Computed values

[r2SCAN molecular dynamics] α-cristobalite SiO2(101) with 4.9 OCH3 per nm², one impact of a neutral 50 eV Ar atom, incident along the normal, on a line that passes 2.00 Å from H 1.9 Å above the top and 1.51 Å from H 0.6 Å above the top, slab at 0 K, depths below the host's highest atom, negative above it (remark: the slab is thin for this impact; one trajectory, not a mean): depth of the projectile (at 0.8 fs) = -4.08 Å, depth of the projectile (at 5 fs) = -3.43 Å, depth of the projectile (at 9.2 fs) = -2.78 Å, depth of the projectile (at 13.4 fs) = -2.13 Å, depth of the projectile (at 17.6 fs) = -1.49 Å, depth of the projectile (at 21.9 fs) = -0.85 Å